Within vdW-DF-cx, Cs5Cl3Br2 (Cmmm) is found to have a hole effective mass mh* harmonically averaged over directions of 1.259 mₑ.
Within rev-vdW-DF2, h-BN (P63/mmc) (ε_[0001] = +3%, uniaxial) (remark: doubtful) is found to have a hole effective mass mh* harmonically averaged over directions of 1.035 mₑ.
Within PET-OMat-S+D3(BJ) (machine-learned potential), Hg3SSeTe (P3m1) is found to have a volume per atom of 30 Å³/atom.
Within HSEsol, a freestanding sheet of HfPtSe4 (hafnium platinum selenide) is found to have a computed band gap of 1.6 eV.
ordered Cd0.5Zn0.5SnO3 (R3) (under +2.25% shear between [1-100] and [0001]) was studied in DFT-PBEsol, where its mean nearest-neighbour distance equals 2.058 Å, its distance from zinc to the closest atom in its first coordination shell equals 2.041 Å and its longest Zn bond length in the first coordination shell equals 2.347 Å.
Cd6HgTe7 (cadmium mercury telluride) (R3m) (ε_[0001] = +1.5%, uniaxial) was studied in RPBE, where its volume per atom equals 38 Å³/atom.
intermetallic PdAuSn8 (C222) ((001) in-plane biaxial strain of -2.25%) was studied in DFT-r2SCAN, where its length of lattice vector a equals 6.353 Å, its cell length b equals 11.43 Å, its c-axis lattice parameter equals 6.639 Å, its volumetric mass density equals 8.636 g/cm^3, its mean nearest-neighbour distance equals 2.800 Å and its distance from palladium to the closest atom in its first coordination shell equals 2.782 Å.
Within DFT (LDA), ordered W0.5Mo0.5N (P3m1) (remark: doubtful: it includes the strain energy of another functional's geometry) is found to have a ΔEf of -0.5 eV per atom.